DFT results

crystal; symmetry; theory; remark; result
Ba1 In2 Sn1; P21/m, no. 11; DFT (r2SCAN); -; "orbital-resolved DOS at EF for Ba 5d (eV⁻¹ per Ba atom) 0.42; orbital-resolved DOS at EF for In 5s (eV⁻¹ per In atom) 0.075; orbital-resolved DOS at EF for In 5p (eV⁻¹ per In atom) 0.29; orbital-resolved DOS at EF for Sn 5s (eV⁻¹ per Sn atom) 0.044; orbital-resolved DOS at EF for Sn 5p (eV⁻¹ per Sn atom) 0.20"
Bi1 Cr1 F8 Na2; Cmmm, no. 65; r2SCAN+U; -; "effective electron mass in the c direction 1.0 mₑ; me*[010] 3.6 mₑ; electron effective mass along a 30 mₑ"
θ-Fe3C; -; DFT (r2SCAN); -; "450 nm reflectance 54 %; 550 nm reflectance 57 %; 633 nm reflectance 60 %; 650 nm reflectance 60 %"
PtAuZn2; Cmmm; DFT (r2SCAN); -; "energy width ΔE of the hyperbolic window 0.00 eV; mean interband ε″ (800–2500 nm) 33"
Ba1 O7 Sr1 Ta2; Immm, no. 71; DFT (r2SCAN); -; "average Bader volume of Ba 25.1 Å3; average Bader volume of Sr 15.3 Å3; average Bader volume of Ta 9.1 Å3; average Bader volume of O 14.3 Å3"
B4 Cr1 Nb5 Ru10; P4/m, no. 83; DFT (r2SCAN); -; maximum integrated spin magnetization within an atomic sphere 2.23 μ_B
F2 Na1 O2 Os1; P21/c, no. 14; DFT (r2SCAN); -; spin-orbit-corrected cohesive energy E_coh 4.69 eV per atom
MnPd6Ga5; Cmmm; DFT (r2SCAN); -; "mean net atomic charge of Mn from Bader analysis 0.90 e; mean net atomic charge of Pd from Bader analysis -0.61 e; mean net atomic charge of Ga from Bader analysis 0.55 e"
N5 O1 Zr6; C2/m, no. 12; DFT (r2SCAN); metallic, and in good metals electrons carry most of the heat; "K/μ 1.81; longitudinal sound velocity 7.71 km s⁻¹; S-wave velocity VS 4.34 km s⁻¹; vm 4.83 km s⁻¹; ΘD 627 K; minimum lattice thermal conductivity κ_min 1.7 W m-1 K-1"
K4ThPu3Se8; R-3m; r2SCAN+rVV10; -; total DOS at the Fermi energy calculated with SOC 0.60 per eV per atom
Ba2MgS3; Pnma; r2SCAN + SOC; -; "VB spin splitting 0.00 meV; coefficient α of the SOC-induced valence-band spin splitting 0.00 eV Å; conduction-band spin splitting Δc 0.00 meV; conduction-band spin-splitting coefficient α 0.00 eV Å"
Cu1 Mg1; R-3m, no. 166; DFT (r2SCAN); -; "real part ε1 of the complex permittivity for 633 nm light -17; imaginary part of the dielectric constant at a wavelength of 633 nm 13"